Compound & Symmetry & Theory & Result \\
\hline
BaPt & Cmcm, #63 & r²SCAN & volumetric mass density 9.33 g cm⁻³; formation energy with respect to competing phases 50 meV per atom; cohesive energy 4.70 eV atom⁻¹; total density of states (TDOS) at E$_F$ 0.08 per eV per atom \\
BaH(BH4) & R3m & r²SCAN & ΔE$_f$ -0.48 eV atom⁻¹ \\
Ga$_2$O$_8$Sr$_3$Ti & Pc, #7 & HSE & computed E$_{gap}$ 3.04 eV \\
AlRbSiTe$_4$ & P4/nbm, #125 & r2SCAN+rVV10 & net magnetic moment μ 0.00 μB/atom \\